Simulation summary

Q: What does DFT (r2SCAN) give for a periodically ordered alloy containing 1 Mg_Ge per 16 Ge lattice sites in Ge in Fd-3m (charge-neutral Ge15Mg cell with F-43m symmetry, under [111] uniaxial tensile stress, remaining stresses zero)?
A: The length of the most stretched Ge–Ge bond at 12.5% tensile strain is 2.768 angstrom, the length of the most stretched Ge–Ge bond at 15% tensile strain is 2.861 angstrom, the length of the most stretched Ge–Ge bond at 17.5% tensile strain is 2.980 angstrom and the length of the most stretched Ge–Ge bond at 20% tensile strain is 3.133 angstrom.